- trigonal Al3CuPt (P3m1, No. 156): PBE theoretical VBM–CBM gap 0.00 eV
- RuCoNiCu (I-4m2), (100) surface, 7.1 Å film: PBEsol theoretical VBM–CBM gap 0.00 eV